formula; symmetry; system; method; result
(130)-oriented HfTi₂AlN surface; Cmcm; -; r2SCAN; E_vac − EF 3.86 eV
MgZr₂N; R3̄m; neutral N-site vacancy (V_N), nitrogen-rich environment; r2SCAN; formation energy E_f 4.03 eV
(130)-oriented Hf₂Ni₇ surface; C2/m; spin-unpolarized; r2SCAN; specific surface energy 2.42 J m-2
Zn2TaN3; Cmc21; -; HSE06; "electron complexity factor (HSE06) 1.2; effective mass m* of electrons along the axis of smallest mass from the HSE06 hybrid functional 0.45 m_0; HSE06 conduction-band effective mass in the heavy-mass direction 1.28 m_0; minimum vertical separation between the two lowest conduction bands near the CBM (HSE06) 0.94 eV; assured Fermi surface complexity factor for electrons from HSE06 1.2; assured conduction-band density of states effective mass at the HSE06 level 0.88 m_0"
Mg₃Rh₃In; R3̄m; -; r2SCAN; "rigidity modulus 62 GPa; Young modulus 158 GPa"
La4Bi2O; I4/mmm; -; r²SCAN+rVV10; "rigidity modulus 30 GPa; Young modulus 78 GPa"
SrAuGa; Imm2; (112) surface; r²SCAN+rVV10; specific surface energy 0.99 J m-2
(121)-oriented MgNiIr surface; Imma; -; r2SCAN; specific surface energy 1.97 J m-2
Sc₃SbS; C2/c; -; HSE06; calculated bandgap 0.00 eV
Li₃₂Ta₃₁VO₆₄; P6̄m2; -; r2SCAN; formation energy from the elements -2.59 eV per atom
Fe₃Co₄Ge; P4/mmm; -; r2SCAN; "volumetric mass density 8.56 g/cm3; signed distance to the hull of all other phases (positive above) 6 meV atom⁻¹; cohesive energy per atom 4.80 eV per atom; electronic DOS g(EF) 0.24 per eV per atom"
TiRh₄In₃; Im3̄m; -; r2SCAN; bulk modulus B0 183 GPa
Cu₂CdGeTe₃Se; Cm; -; HSE06+D3; calculated bandgap 0.79 eV
LiTi₃O₆; Cm; -; r2SCAN; "rigidity modulus 71 GPa; Young modulus 188 GPa"
(201)-oriented RbCuTe₂ surface; P4/nmm; -; r²SCAN+rVV10; specific surface energy 0.34 J m-2
Nb₃SnC; Cmcm; -; r2SCAN; bulk modulus B0 173 GPa